Computed values

According to r2SCAN+D3(BJ)-ATM, a neutral native tungsten interstitial in monoclinic W$_{3}$Ta$_{2}$S$_{5}$Se$_{5}$ [Cm] (30-atom cell, from the pure elements) has an E$_{form}$ of 1.62 eV.
At the r²SCAN level, a neutral lanthanum-site vacancy in monoclinic Pt$_{8}$La$_{2}$P [Cm] (33-atom cell, from the pure elements) shows an E$_{form}$ of 5.73 eV.
At the r2SCAN+SOC level, a neutral vanadium-site vacancy (site 2 of 2) in orthorhombic GaV$_{3}$N [Cmcm] (30-atom cell, from the pure elements) shows an E$_{form}$ of 2.01 eV.
According to GGA-PBEsol, a neutral Ga-on-Fe antisite in FeCoGaSi [F-43m] (32-atom cell, from the pure elements) has an E$_{form}$ of 2.82 eV.